Simulation summary

formula  space group  theory  CIELAB lightness L*  a* (CIELAB colour)  b* (CIELAB color)  chroma in the CIE L*a*b* colour space
hexagonal GeSc$_{2}$Te  No. 194  r2SCAN meta-GGA  69  5  -2  5
MnPd2As  Fm-3m  r2SCAN meta-GGA  75  -3  1  3